{"compound": "baddeleyite-type hafnium(IV) oxide", "system": "Be_Hf, overall spin moment 0 μB when the defect charge is 0, 1 μB when it is -1, metastable arrangement when it is -1", "method": "DD-r2SCAN", "remark": "it has rearranged away from the named sites; the same atoms are lower as another defect; one charge is never the lowest (negative U); the carrier changes its orbital on the way; one vibration describes it poorly; the host also self-traps holes; from an extrapolated curve; such barriers missed their lab check, and real ones can be far lower", "Marcus capture barrier (hole capture at charge -1) [eV]": 0.18}
{"compound": "alpha-quartz silicon(IV) oxide", "space_group": "P3221", "system": "Sb_Si, total spin moment of 0 μB in the +1 charge state and 1 μB in the 0 charge state", "method": "r2SCAN", "remark": "other motions may carry the capture; one vibration describes it poorly; such barriers missed their lab check, and real ones can be far lower", "Marcus capture barrier (electron capture at charge +1) [eV]": 0.66}
{"compound": "4H-carborundum", "space_group": "P63mc", "system": "Pt_Si, h configuration on the Si sublattice, M(q = +1) = 1 μ_B, M(q = 0) = 2 μ_B", "method": "HISS", "remark": "the spin is unsure; such barriers missed their lab check, and real ones can be far lower", "Marcus capture barrier (hole capture at charge 0) [eV]": 0.79}
{"compound": "wurtzite gallium mononitride", "system": "Mo_i, total spin moment of 3 μB in the +3 charge state and 2 μB in the +2 charge state", "method": "r2SCAN", "remark": "such barriers missed their lab check, and real ones can be far lower", "Marcus capture barrier (electron capture at charge +3) [eV]": 0.14, "classical capture barrier from the configuration-coordinate curves (hole capture at charge +2) [eV]": 0.03, "Marcus capture barrier (hole capture at charge +2) [eV]": 0.03}
{"compound": "β-trisilicon tetranitride", "system": "Pd_Si, total spin moment of 2 μB in the -2 charge state and 1 μB in the -3 charge state", "method": "HISS", "remark": "such barriers missed their lab check, and real ones can be far lower", "Marcus capture barrier (electron capture at charge -2) [eV]": 0.27}
{"compound": "diamond cubic elemental silicon", "space_group": "Fd-3m", "system": "H_i–Pt_Si, total spin moment of 1 μB in the 0 charge state and 0 μB in the -1 charge state", "method": "DD-r2SCAN", "remark": "the spin is unsure; such barriers missed their lab check, and real ones can be far lower", "Marcus capture barrier (hole capture at charge -1) [eV]": 0.61}
{"compound": "HfSiO4 (hafnium(IV) silicate)", "space_group": "I41/amd", "system": "V_Hf, total spin moment of 0 μB in the 0 charge state and 1 μB in the -1 charge state", "method": "HSE06", "remark": "a lower electronic state was found; one charge is never the lowest (negative U); the carrier changes its orbital on the way; one vibration describes it poorly; such barriers missed their lab check, and real ones can be far lower", "Marcus capture barrier (electron capture at charge 0) [eV]": 0.17, "classical capture barrier from the configuration-coordinate curves (hole capture at charge -1) [eV]": 0.38, "Marcus capture barrier (hole capture at charge -1) [eV]": 0.20}
{"compound": "beta-gallium sesquioxide", "space_group": "C2/m", "system": "Te_O, 3-fold Ga-coordinated O site, mean distance 1.91 Å, total magnetic moment 1 μB for q = +1 and 0 μB for q = 0", "method": "HISS", "remark": "one charge is never the lowest (negative U); the host also self-traps holes; such barriers missed their lab check, and real ones can be far lower", "Marcus capture barrier (hole capture at charge 0) [eV]": 0.56}